crystal	space group	system	method	electronic density of states near the Fermi level (within about 0.2 eV) [states/eV per atom]	spin polarization ratio near the Fermi energy [%]	largest local spin magnetic moment μ$_{spin}$ [μ_B]
GdCuGe	P63/mmc	(11-20) surface, 6.3 Å film	r2SCAN	0.641	-2.29	7.222